Calculated properties

We ran PBE+U on V2Sr3BaO8 (Cm) and found that its unit-cell edge length a is 12.46 angstrom, its cell length b is 12.79 angstrom, its c is 5.587 angstrom and its lattice angle β of the conventional cell is 116.6 deg. We ran r2SCAN on Ir2AgCuAl12 (P3m1) (at 15 GPa) and found that its unit-cell edge length a is 4.199 angstrom, its c is 14.89 angstrom, its ρ is 6.426 g cm⁻³, its average nearest-neighbor distance ⟨dNN⟩ is 2.441 angstrom, its minimum first-shell coordination distance d_min of Ir is 2.415 angstrom and its maximum distance from Ir to its first-shell neighbors is 2.821 angstrom. We ran PBEsol on Hf2N2O (Cm) and found that its unit-cell edge length a is 13.46 angstrom, its cell length b is 3.241 angstrom, its c is 8.112 angstrom, its ρ is 11.46 g cm⁻³, its average nearest-neighbor distance ⟨dNN⟩ is 2.098 angstrom and its lattice angle β of the conventional cell is 99.97 deg. When ZrSnSe4 (P-3m1) (-1% biaxial strain in the (0001) plane) is calculated with r2SCAN+D3(BJ), the unit-cell edge length a is 3.767 angstrom, the c is 12.46 angstrom, the ρ is 5.700 g cm⁻³, the average nearest-neighbor distance ⟨dNN⟩ is 2.691 angstrom, the minimum first-shell coordination distance d_min of Se is 2.686 angstrom and the maximum distance from Se to its first-shell neighbors is 2.696 angstrom.